DFT results

revPBE run on BaSrGa3Al [No. 156], La_{Sr} defect, 1 in 4 (remark: doubtful: it includes the strain energy of another functional's geometry) finished: energy of substitution = -0.45 eV
RPBE run on (11-20) BeZnSe2 surface [No. 156], 3.9 Å film finished: VBM depth below vacuum = 6.06 eV